Calculations on a Zn atom (bonded to 5 O; 3.97 Å from the defect) at interstitial H (charge -1; as a hydroxyl; nearest metals Ga at 2.3 Å, Ga at 2.4 Å, Zn at 2.4 Å, In at 2.6 Å and Zn at 2.7 Å) in a-InGaZnO₄ with LAK on r²SCAN geometries (remark: such values missed their lab check; a learned potential made the glass; it may ionize in a larger cell; metals trap two of the electrons, and in HSE06 such forms are almost never as stable as charge +1; includes a lasting rearrangement of the glass; the sign means little, as η is near 1) yield a ⁶⁷Zn quadrupole coupling C_Q (eQV_zz/h) of -12.0 MHz.